First-principles data

Compound	Symmetry	Case	Method	Result	measured
Ca3SiO5	Cm	-	r2SCAN meta-GGA	density 3.20 g/cc; signed distance to the hull of all other phases (positive above) 40 meV atom⁻¹; crystal binding energy relative to isolated atoms 6.05 eV atom⁻¹	Ca3SiO5 (phase not stated): density = 3.15 g/cm³
CoReN2	P-6	-	r2SCAN meta-GGA	density 10.62 g/cc; signed distance to the hull of all other phases (positive above) -4 meV atom⁻¹; crystal binding energy relative to isolated atoms 5.51 eV atom⁻¹	-
Sr3MgCdSb2Te2	R3m	-	r2SCAN+rVV10	density 5.00 g/cc; signed distance to the hull of all other phases (positive above) 0 meV atom⁻¹; crystal binding energy relative to isolated atoms 3.52 eV atom⁻¹	-
Lu2FeIr5B2	P4/mbm	-	r2SCAN meta-GGA	density 16.60 g/cc; signed distance to the hull of all other phases (positive above) -29 meV atom⁻¹; crystal binding energy relative to isolated atoms 6.90 eV atom⁻¹; density of states at the Fermi level 0.27 per eV per atom	-
CsZr6GaSi9Te2	P-4m2	-	r2SCAN+rVV10	density 5.57 g/cc; signed distance to the hull of all other phases (positive above) 33 meV atom⁻¹; crystal binding energy relative to isolated atoms 5.43 eV atom⁻¹; density of states at the Fermi level 0.23 per eV per atom	-
V2CrB6	P6/mmm	non-spin-polarized	r2SCAN meta-GGA	density 5.29 g/cc; crystal binding energy relative to isolated atoms 6.15 eV atom⁻¹; density of states at the Fermi level 0.403 per eV per atom	-
Sb2Po3	R-3m	-	r2SCAN+D4	density 8.28 g/cc; signed distance to the hull of all other phases (positive above) -8 meV atom⁻¹; density of states at the Fermi level 0.01 per eV per atom	-
K2Ba3Ag18	P6/mmm	-	r2SCAN+rVV10	density 6.34 g/cc; crystal binding energy relative to isolated atoms 2.90 eV atom⁻¹; density of states at the Fermi level 0.375 per eV per atom	-